hydroxylated anatase TiO2 (001) facet with 4.7 singly coordinated OH groups per nm², surface O atom (bonded to Ti, and to Ti of the adsorbate; 0.5 Å below the adsorbate-free surface's top heavy atom) beside the adsorbed product of the step O-H* + TiBr4 → O-TiBr3* + HBr, areal coverage of 0.78 per square nanometer
functional: r2SCAN+rVV10
remark: the real surface's full reconstruction is left out; the product may have lower forms
bond length O-Ti: 1.82 Å
bond length O-Ti (to the adsorbate): 1.80 Å